Simulation summary

MgTiNiIr in F-43m; r2SCAN meta-GGA; average QTAIM charge of Mg 1.60 e; average QTAIM charge of Ti 1.50 e; average QTAIM charge of Ni -0.78 e; average QTAIM charge of Ir -2.31 e